- NaLi4Mg4Zn5BeAl5Te20 [I-4]: DFT-r2SCAN D_calc 4.35 g/cc, decomposition energy (negative if stable) 24 meV per atom, energy of cohesion 3.00 eV/atom
- Ga2GeTe [#115]: r2SCAN+rVV10 D_calc 5.40 g/cc, decomposition energy (negative if stable) 10 meV per atom, energy of cohesion 3.37 eV/atom
- KGeTe2 [#114]: DFT-PBEsol D_calc 4.19 g/cc, decomposition energy (negative if stable) 53 meV per atom
- K2Ir3Ge3 [Cmcm]: DFT-r2SCAN D_calc 7.95 g/cc, decomposition energy (negative if stable) 65 meV per atom, energy of cohesion 4.64 eV/atom, Fermi-level density of states 0.36 per eV per atom
- ThCr2Si2-type LaCo2Si2: DFT-r2SCAN D_calc 6.40 g/cc, decomposition energy (negative if stable) -67 meV per atom, energy of cohesion 5.20 eV/atom, Fermi-level density of states 0.58 per eV per atom
- Si2P2H7 [#2]: DFT-r2SCAN D_calc 1.23 g/cc, decomposition energy (negative if stable) 61 meV per atom, energy of cohesion 2.96 eV/atom
- Fe2Co3Ga [#164]: DFT-r2SCAN D_calc 8.67 g/cc, energy of cohesion 4.64 eV/atom, Fermi-level density of states 0.19 per eV per atom
- CaIrSi [Pnma]: DFT-PBEsol D_calc 8.25 g/cc, decomposition energy (negative if stable) 31 meV per atom, Fermi-level density of states 0.46 per eV per atom